[r²SCAN+rVV10] (0001) surface of wurtzite CoO bearing 5.7 bridging OH groups per square nanometre, representing cobalt native oxide, bis(ethylcyclopentadienyl)ruthenium adsorbed on a full inhibitor layer of acetic acid (bound by AcOH + OH* → C2H3O2* + H2O; 5.7 per nm²), less one molecule per cell,, 1.40 nm² cell: shortest distance from the molecule's H to an inhibitor's O = 2.41 Å, height of the precursor's Ru above the undisturbed layer's top heavy atom = 1.2 Å, net Bader charge of the adsorbed molecule = 0.02 e
[transition-state theory on rev-vdW-DF2//r²SCAN+rVV10] amorphous Si₃N₄ functionalized with fluorine at 4.3 atoms/nm² and NH at 4.3 groups/nm², aniline adsorbed, 1.16 nm² cell, gas at 10 Pa (remark: not checked against measurements; one patch of a glass that a learned potential made; the slab has a lower form): log10 of the equilibrium fractional coverage by the intact molecule, ignoring reactions (250 °C) = -7.2
[HSE06] Σ9 (114)[1-10] symmetric tilt grain boundary in diamond-cubic C (remark: not checked against measurements; a lower structure may exist): grain boundary energy = 2.504 J/m²
[PBEsol on r²SCAN geometries] GaAs [F4̄3m, no. 216], (111) intrinsic stacking fault, under 3% tensile strain along the plane's normal, counting the work against that constant stress: step in an electron's potential energy across the fault (going towards the cation face) = -0.005 eV
[ωB97M-V//ωB97X-D3(BJ)] gas-phase dissociation SiMeI → SiI + CH3 (remark: not checked against measurements): bond dissociation energy at 0 K = 3.11 eV
[PBEsol] AlN (wurtzite), Zn content 16.7% and Si content 16.7% of cation sites, stress-free, one quasi-random Al32Zn8Si8N48 cell, uniform polarization reversal through the layered hexagonal structure (remark: the same calculation in r2SCAN+rVV10 missed its lab check; real films switch at far lower fields): intrinsic coercive field from the path's steepest slope (forward) = 35.6 MV/cm, intrinsic coercive field from the path's steepest slope (backward) = 35.6 MV/cm
[r²SCAN] O interstitial in amorphous In-Ga-O (In:Ga = 1:2), at a site where it rests at charge 0 as a peroxide ion, with O bonded to Ga at 1.95 Å, In at 2.25 Å, and O bonded to Ga at 1.97 Å, In at 2.30 Å (remark: a learned potential made the glass; not checked against measurements, and a related check on crystals missed; the RPA puts such levels lower in energy; one site in one model; includes a lasting rearrangement of the glass): transition level below conduction band (0/-2) = 1.09 eV
[HSE06 (relaxed in HSE06)] interstitial F in amorphous In-Ga-Zn oxide (In:Ga:Zn = 1:4:1), at a site where it rests at charge -1 as a fluoride ion, with F bonded to Ga at 1.91 Å, Ga at 2.09 Å, Fermi level at the conduction band minimum, against ½F2 (remark: a learned potential made the glass; not checked against measurements; one site in one model): formation energy (charge -1) = -3.51 eV
[harmonic transition-state theory on RPBE//rev-vdW-DF2] CH₃N(ads) → CH₃(ads) + N(ads) on Al-terminated Al₃Ta(110): log10 of the forward rate constant in s⁻¹ (200 °C) = -6.9, log10 of the forward rate constant in s⁻¹ (300 °C) = -3.2, log10 of the forward rate constant in s⁻¹ (400 °C) = -0.7, log10 of the backward rate constant in s⁻¹ (300 °C, per site at unit coverages) = -3.6
[r²SCAN+rVV10] hydroxylated m-ZrO₂(1̄11) slab carrying 4.5 bridging OH per nm², reaction O-H* + Ru(dmpd)2 → O-Ru(dmpd)* + Hdmpd (Ru(dmpd)2 = bis(2,4-dimethylpentadienyl)ruthenium), 1.33 nm² cell (remark: this method missed its lab check on barriers): activation barrier (from the adsorbed state) = 1.36 eV, transition-state energy (relative to the separated reactants) = 0.24 eV
[optB88-vdW//rev-vdW-DF2] COH on the mixed aluminum/iridium-terminated IrAl (110) surface (remark: the same calculation in rev-vdW-DF2 missed its lab check): formation energy (against CH4(g), H2O(g) and H2(g)) = 1.52 eV
[scalar-relativistic r²SCAN] an isolated pair of neutral Na and Ir atoms, lowest electronic state found, the interaction energy over the bare nuclei's repulsion (remark: not checked against measurements; lacks spin-orbit coupling, which matters here): screening function (0.9 Å apart) = 0.0114, screening function (1 Å apart) = 0.00794, screening function (1.1 Å apart) = 0.00546, screening function (1.2 Å apart) = 0.00372, screening function (1.3 Å apart) = 0.00253, screening function (1.4 Å apart) = 0.00174